Simulation summary

| compound | symmetry | method | minimum vertical band gap from one-shot GW with spin-orbit coupling [eV] | calculated difference between the direct and fundamental band gaps (G0W0+SOC) [eV] |
|---|---|---|---|---|
| ordered Cd<sub>0.8</sub>Zn<sub>0.2</sub>S | #160 | G0W0@r2SCAN (with r2SCAN's spin-orbit coupling added) | 2.45 | 0.00 |
| AsO<sub>4</sub>V | #60 | G0W0@r2SCAN (with r2SCAN's spin-orbit coupling added) | 4.51 | 0.06 |
| ordered Ga<sub>0.75</sub>Al<sub>0.25</sub>P | #121 | G0W0@r2SCAN (with r2SCAN's spin-orbit coupling added) | 2.46 | 0.02 |
| Na3YBr6 | P21/c | G0W0@r2SCAN (with r2SCAN's spin-orbit coupling added) | 7.05 | 0.00 |
| Zn3TeSe2 | Cc | G0W0@r2SCAN (with r2SCAN's spin-orbit coupling added) | 2.39 | 0.00 |
| AuBiO<sub>2</sub> | #15 | G0W0@r2SCAN (with r2SCAN's spin-orbit coupling added) | 2.51 | 0.27 |
| orthorhombic perovskite lanthanum gallate | - | G0W0@r2SCAN (with r2SCAN's spin-orbit coupling added) | 5.97 | 0.11 |
| O<sub>4</sub>PbTi | #85 | G0W0@r2SCAN (with r2SCAN's spin-orbit coupling added) | 3.14 | 0.00 |
| AlSe<sub>3</sub>Y | #6 | G0W0@r2SCAN (with r2SCAN's spin-orbit coupling added) | 3.03 | 0.02 |
| AgK<sub>2</sub>P | #63 | G0W0@r2SCAN (with r2SCAN's spin-orbit coupling added) | 2.23 | 0.12 |
| GePb<sub>2</sub>Se<sub>2</sub>Te | #156 | G0W0@r2SCAN (with r2SCAN's spin-orbit coupling added) | 0.60 | 0.03 |
| Ga2SeS | R3m | G0W0@r2SCAN (with r2SCAN's spin-orbit coupling added) | 2.55 | 0.00 |